Computed values

Q: What does one-shot HSE06 on r²SCAN+rVV10 orbitals and geometries give for a freestanding (-101)-oriented monoclinic HfO₂ (P21/c) thin film with a thickness of 8 cation layers (each surface carrying 5 added H₂O per 35 Å²) (remark: not checked against measurements; some molecules are loosely bound and turn easily; sensitive to the arrangement of H)?
A: The ionization energy shift with respect to the bare film (referenced to the bulk band edge, average of both faces) is -1.03 eV.

Q: What does one-shot HSE06 on r²SCAN+rVV10 orbitals and geometries give for a free-standing (010) slab of antipolar orthorhombic (Pbca) ZrO₂ with 6 cation layers (indices for (a, b, c) = (10.1, 5.3, 5.1) Å, 2 H₂O(ads) per 51 Å² on each side) (remark: not checked against measurements; sensitive to the arrangement of H)?
A: The ionization energy shift with respect to the bare film (referenced to the bulk band edge, average of both faces) is -1.71 eV.